{"compound": "orthorhombic Fe5PtPdNi3 intermetallic", "space_group": "No. 38", "system": "(0 1 0) facet, 3.6 Å thick", "method": "PBEsol+DMFT", "computed electronic band gap [eV]": 0.00}
{"compound": "hexagonal ScGaO3 (scandium gallium oxide)", "space_group": "No. 194", "method": "HSE06", "computed electronic band gap [eV]": 3.82}
{"compound": "Y3CuAg2", "space_group": "P4/mmm", "method": "HSE06", "computed electronic band gap [eV]": 0.00}
{"compound": "AuBi2F12", "space_group": "P-1", "method": "rev-vdW-DF2", "computed electronic band gap [eV]": 0.00}
{"compound": "monoclinic La5Ag4 intermetallic", "space_group": "No. 12", "method": "HSE06", "computed electronic band gap [eV]": 0.00}
{"compound": "trigonal CaSn2Te3 (calcium tin telluride)", "space_group": "No. 164", "system": "(10-10) facet, 11.6 Å thick", "method": "TASK", "computed electronic band gap [eV]": 1.25}
{"compound": "trigonal ordered Ga0.25Al0.75P0.5As0.5", "space_group": "No. 156", "system": "(11-20) facet, 3.9 Å thick", "method": "LDA", "computed electronic band gap [eV]": 1.99}
{"compound": "La2PtPdAsP", "space_group": "Cm", "method": "HSE06", "computed electronic band gap [eV]": 0.00}
{"compound": "monoclinic ordered AlP0.4As0.6", "space_group": "No. 5", "system": "(1 0 0) facet, 4.4 Å thick", "method": "HSE06", "computed electronic band gap [eV]": 0.50}
{"compound": "ScMn2Al4", "space_group": "I4/mmm", "method": "PBEsol", "computed electronic band gap [eV]": 0.00}
{"compound": "tetragonal MgGa2Al2 intermetallic", "space_group": "No. 139", "system": "(1 0 0) facet, 4.1 Å thick", "method": "rMS-RPBEl", "computed electronic band gap [eV]": 0.00}
{"compound": "tetragonal RhGa4Al intermetallic", "space_group": "No. 140", "method": "OFR2", "computed electronic band gap [eV]": 0.00}
{"compound": "H3OBr", "space_group": "R3m", "system": "sheet, 1 layer", "method": "HSE06+D3", "computed electronic band gap [eV]": 6.42}
{"compound": "rhombohedral Mg2Pd4AuBi intermetallic", "space_group": "No. 166", "system": "(11-20) facet, 9.1 Å thick", "method": "HSE06", "computed electronic band gap [eV]": 0.00}
{"compound": "tetragonal HfTiCu intermetallic", "space_group": "No. 123", "system": "(1 1 0) facet, 8.6 Å thick", "method": "HISS", "computed electronic band gap [eV]": 0.00}
{"compound": "monoclinic Ca2N2S", "space_group": "No. 15", "method": "HSE06", "remark": "doubtful", "computed electronic band gap [eV]": 0.37}